Computed values

Calculations on Mg2Cu3O5 (Imm2) with DFT (PBEsol) yield a V/N of 11 Å3/atom.

Calculations on HfZrCN (Cm, monoclinic) (uniaxially strained by +1.6% along [100]) with PET-OMAD-S (machine-learned potential) yield a V/N of 12 Å3/atom.

Calculations on PdNi (P-3m1) with DFT (PBEsol) yield a V/N of 13 Å3/atom.

Calculations on BiSbTe3 (Cm, monoclinic) with PET-MAD-S 1.6+D3(BJ) (machine-learned potential) yield a V/N of 34 Å3/atom.

Calculations on MoSi2-type Au2Al (uniaxially strained by -3% along [001]) with PBE+D3(BJ) yield a V/N of 16 Å3/atom.

Calculations on Pb2ZrSnO6 (Pmm2) with SevenNet-0 (machine-learned potential) yield a V/N of 15 Å3/atom.

With PET-OMat-S (machine-learned potential), we obtain for ordered W0.5Mo0.5N (Pmm2, orthorhombic) (uniaxially strained by +2% along [100]) a V/N of 10 Å3/atom.

Calculations on RhCo (Fd-3m, cubic) with DFT-LDA yield a V/N of 12 Å3/atom.